{"formula": "wolframite-type magnesium molybdate", "xc": "DFT-r2SCAN", "density [g/cm³]": 4.69, "cohesive energy [eV/atom]": 5.60}
{"formula": "Al2SiO5", "sg": "C2", "xc": "DFT-r2SCAN", "magnetic moment [μB/atom]": 0.00}
{"formula": "RhW", "sg": "Pmma", "xc": "DFT-r2SCAN", "centre of the filled Rh d states [eV]": -3.27}
{"formula": "MoNi2S5", "sg": "P2/m", "xc": "r²SCAN+rVV10", "formation energy [eV/atom]": -0.60}
{"formula": "Pt2VSb3", "sg": "P1", "xc": "r²SCAN+rVV10", "density [g/cm³]": 10.74, "energy above competing phases [meV/atom]": 114, "cohesive energy [eV/atom]": 4.68, "states at Fermi level [per eV per atom]": 0.27}
{"formula": "Ni3AgNaO8", "sg": "R-3m", "xc": "r²SCAN+U", "shear modulus [GPa]": 37, "Young's modulus [GPa]": 93}
{"formula": "ZrTi2Ni3As", "sg": "Pmmn", "xc": "DFT-r2SCAN", "remark": "the magnetic order is undecided", "magnetic moment [μB/atom]": 0.13}
{"formula": "ScMn2SrAsO3", "sg": "I4mm", "xc": "DFT-r2SCAN", "formation energy [eV/atom]": -2.30}
{"formula": "VMgN2", "sg": "P63/mmc", "case": "spin-unpolarized", "xc": "DFT-r2SCAN", "volume [Å³/atom]": 9.0}
{"formula": "TaInO2", "sg": "P21/m", "xc": "DFT-r2SCAN", "formation energy [eV/atom]": -2.10}
{"formula": "silicon disulfide (SiS2)", "sg": "P21/c", "xc": "r²SCAN+rVV10", "magnetic moment [μB/atom]": 0.00}
{"formula": "MoCsN2", "sg": "Fd-3m", "xc": "DFT-r2SCAN", "bulk modulus [GPa]": 115}
{"formula": "Ir4Ge3", "sg": "I-43d", "case": "no spin", "xc": "DFT-r2SCAN", "volume [Å³/atom]": 15.2}
{"formula": "TlVH", "sg": "P4/nmm", "xc": "DFT-r2SCAN", "magnetic moment [μB/atom]": 0.00}
{"formula": "Cr2Si", "sg": "I4/mmm", "xc": "DFT-r2SCAN", "largest atomic moment [μB]": 1.39, "magnetisation [T]": 0.00, "size of the spin polarisation at Fermi level [%]": 0.00, "lead of parallel spins over the best other order [meV per magnetic atom]": -24.1}
{"formula": "Mo3Ti7Te16", "sg": "Cm", "xc": "DFT-r2SCAN", "shear modulus [GPa]": 30, "Young's modulus [GPa]": 72}
{"formula": "Ni2CoTiSb4", "sg": "P-3m1", "xc": "r²SCAN+rVV10", "volume [Å³/atom]": 17.9}
{"formula": "ZrInSbO6", "sg": "P2", "xc": "r²SCAN+rVV10", "volume [Å³/atom]": 12.3}
{"formula": "SnIn2Te", "sg": "R3m", "case": "start: HSE06", "xc": "G0W0 from HSE06 with spin-orbit coupling", "margin of the class by G0W0 [eV]": 0.29}
{"formula": "Al2FeNiS5", "sg": "P63mc", "xc": "r²SCAN+rVV10", "density [g/cm³]": 3.31, "energy above competing phases [meV/atom]": 44, "cohesive energy [eV/atom]": 4.52, "states at Fermi level [per eV per atom]": 0.17}
{"formula": "Al2AgCr", "sg": "P4/mmm", "xc": "DFT-r2SCAN", "density [g/cm³]": 5.77, "energy above competing phases [meV/atom]": 103, "cohesive energy [eV/atom]": 3.45, "states at Fermi level [per eV per atom]": 0.49}
{"formula": "RhNbF8", "sg": "C2/c", "xc": "r²SCAN+rVV10", "density [g/cm³]": 5.13, "energy above competing phases [meV/atom]": 69, "cohesive energy [eV/atom]": 4.65}
{"formula": "MnIrGa2", "sg": "I4/mmm", "xc": "DFT-PBEsol", "volume [Å³/atom]": 13.5}
{"formula": "Co12MgCu5O24", "sg": "I-4m2", "xc": "r²SCAN+U", "shear modulus [GPa]": 88, "Young's modulus [GPa]": 231}
{"formula": "Os2RuO6", "sg": "Pbcn", "case": "(210) face", "xc": "DFT-r2SCAN", "work function [eV]": 5.30}
{"formula": "Mn2Be2Zn9As2Te10", "sg": "P42/nmc", "xc": "r²SCAN+rVV10", "bulk modulus [GPa]": 56}
{"formula": "MoNb2Te4", "sg": "P21/m", "xc": "r²SCAN+rVV10", "volume [Å³/atom]": 25.6}
{"formula": "Cd2CoO4", "sg": "Fd-3m", "xc": "r²SCAN+U", "shear modulus [GPa]": 47, "Young's modulus [GPa]": 128}
{"formula": "Bi2O7Se", "sg": "P21", "xc": "DFT-r2SCAN", "bulk modulus [GPa]": 49}
{"formula": "TcTe2O6", "sg": "I4cm", "case": "(111) surface", "xc": "DFT-r2SCAN", "remark": "may be polar", "surface energy [J/m2]": 0.72}
{"formula": "CsLiFeCrV2O9", "sg": "P21/m", "xc": "DFT-r2SCAN", "bulk modulus [GPa]": 59}
{"formula": "Zr5B4", "sg": "P-6m2", "xc": "DFT-r2SCAN", "density [g/cm³]": 6.28, "energy above competing phases [meV/atom]": 24, "cohesive energy [eV/atom]": 6.60, "states at Fermi level [per eV per atom]": 0.52}